Simulation summary

With r2SCAN, we obtain for BiFeO3 (bismuth ferrite) [R3m, No. 160] a formation energy of -1.5 eV per atom.

Calculations on WHfN2 [Imm2, No. 44] with PBE yield a formation energy of -0.8 eV per atom.

Calculations on TiSiC2 [P3m1, No. 156] with optB86b-vdW yield a formation energy of -0.2 eV per atom.

Calculations on t-hafnium oxide with PBE yield a formation energy of -3.5 eV per atom. In experiments on HfO2 (phase not stated), the formation enthalpy is -273.6 kcal/mol (298.15 K, combustion calorimetry).

Calculations on Si7C4Ge3 [Imm2, No. 44] with PBEsol yield a formation energy of 0.2 eV per atom.

Calculations on Hg4CdSe5 [I-4m2, No. 119] with RPBE (remark: doubtful: it includes the strain energy of another functional's geometry) yield a formation energy of -0.2 eV per atom.

With r2SCAN, we obtain for TaRu2VO8 [Cmm2, No. 35] a formation energy of -2.1 eV per atom.

With PBEsol, we obtain for Nb5Te4 [I4/m] a formation energy of -0.4 eV per atom.

Calculations on AgSbTe2 (silver antimony telluride) [R3m, No. 160] with PBE yield a formation energy of 0.0 eV per atom. Measurements on AgSbTe2 (Fm-3m) find a formation enthalpy of -0.115 eV/atom (298 K, EMF).

With PBEsol, we obtain for Ga3AlN2As2 [P-4m2] a formation energy of -0.4 eV per atom.

Calculations on GaIn3Te4 [Pm, No. 6] with LDA (remark: doubtful: it includes the strain energy of another functional's geometry) yield a formation energy of -0.3 eV per atom.

With PBE, we obtain for Ge2Bi2Se2Te3 [Cm] (remark: doubtful: it includes the strain energy of another functional's geometry) a formation energy of -0.1 eV per atom.